Simulation summary

substitutional B on the Ni site in amorphous Ni50Ta50, mean value over the sites sampled / RPBE on r2SCAN geometries (remark: the same calculation in r2SCAN missed its lab check; a learned potential made the glass; only 2 sites gave a value; sites were chosen for an easy hop of the host's atom) / ΔE_a vs Ni self-diffusion, vacancy hop (barrier difference − binding): -0.50 eV
substitutional Re on the Ni site in amorphous Ni55W45, mean value over the sites sampled / PBEsol on r2SCAN geometries (remark: the same calculation in r2SCAN missed its lab check; a learned potential made the glass; only 1 site gave a value; sites were chosen for an easy hop of the host's atom) / ΔE_a vs Ni self-diffusion, vacancy hop (barrier difference − binding): 0.05 eV